formula	case	theory	remark	result
amorphous SiO2 after drying, with 1.4 free OH/nm² and exposed, strained Si centers	O atom (bonded to C and Hf, and to Si of the surface; O-C 1.43 Å, O-Hf 2.09 Å, O-surface Si 1.85 Å) of intact adsorbed Hf(OMe)4, coverage 0.69 per nm²	r²SCAN ΔSCF on r²SCAN+rVV10 geometries	its lab check passed, but had no case like this; one small patch, and a learned potential made the glass; the surface is metastable, as it has a lower form; at best metastable, as a reacted form is lower	O 1s XPS peak position on a binding-energy scale zeroed at the adsorbate-free surface's vacuum level and calibrated with one measured line 538.86 eV; O 1s binding energy shift relative to the substrate peak 0.70 eV; initial-state part of BE(O 1s) − BE(substrate O 1s) 1.05 eV; O 1s core-level shift from the substrate line (final-state part only) -0.35 eV
OH-terminated m-HfO2(-111) (terminal OH: 2.3 nm⁻², bridging OH: 2.3 nm⁻²)	surface O atom (bonded to H and Hf, and to Ru of the adsorbate; accepting an H bond from O; 0.1 Å above the adsorbate-free surface's top heavy atom) beside intact adsorbed RuO4, coverage 0.76 per nm²	r²SCAN ΔSCF on r²SCAN+rVV10 geometries	its lab check passed, but had no case like this	O 1s XPS peak position on a binding-energy scale zeroed at the adsorbate-free surface's vacuum level and calibrated with one measured line 536.63 eV; O 1s binding energy shift relative to the substrate peak 1.43 eV; initial-state part of BE(O 1s) − BE(substrate O 1s) 0.48 eV; O 1s core-level shift from the substrate line (final-state part only) 0.95 eV
clean (0001) face of Al2O3 in the alpha phase	surface O atom (bonded to 2 Al, and to Hf of the adsorbate; 0.1 Å above the adsorbate-free surface's top heavy atom) beside the adsorbed product of the step HfCl4 → HfCl3* + Cl*, coverage 0.73 per nm²	HSE06 ΔSCF on r²SCAN+rVV10 geometries	its lab check passed, but had no case like this; the product may have lower forms	O 1s XPS peak position on a binding-energy scale zeroed at the adsorbate-free surface's vacuum level and calibrated with one measured line 535.24 eV; O 1s binding energy shift relative to the substrate peak 0.01 eV